First-principles data

Calculations on O trapped at a vacancy in Ru (space group P63/mmc) (O next to 3 Ru) with r2SCAN yield a shortest O-Ru interatomic distance of 1.98 angstrom and a d(O–V_Ru) with the vacancy at the nearest ideal Ru site of 0.98 angstrom.